compound; case; theory; remark; charge state stable for all Fermi levels in the Si band gap [e]
regular Si-Si bond with added H and OH near the interface of nitrided SiO2 on Si(001); distance from interface 1 into the Si: 1.2 Å; HISS; "one site in one model; shallow levels aren't counted; a lower structure may be missing"; 0.00